Calculated properties

Task: estimate the r²SCAN result for Mg4LuO4N (I4/mmm, No. 139).
Answer: mean electron effective mass 0.20 electron masses

Task: estimate the r²SCAN result for SnBe2S4 (I-4, No. 82).
Answer: mean electron effective mass 0.40 electron masses

Task: estimate the r²SCAN result for Sr2BiTaO6 (P21/c).
Answer: mean electron effective mass 0.58 electron masses

Task: estimate the r2SCAN+rVV10 result for BeCN2 (Cc, No. 9).
Answer: mean electron effective mass 0.70 electron masses

Q: What does r²SCAN give for Sr2BaSiO (Imma, No. 74)?
A: The mean electron effective mass is 0.57 electron masses.

Task: estimate the r2SCAN+rVV10 result for orthorhombic Sb2Se3.
Answer: mean electron effective mass 0.40 electron masses
In the lab, it shows an electron mass of 2.2 m_e.

Task: estimate the r²SCAN result for Mn2Ba2SbAsF2 (P4mm, No. 99).
Answer: mean electron effective mass 2.42 electron masses

Task: estimate the r2SCAN+rVV10 result for SnAsPS (Pmn2_1, No. 31).
Answer: mean electron effective mass 0.27 electron masses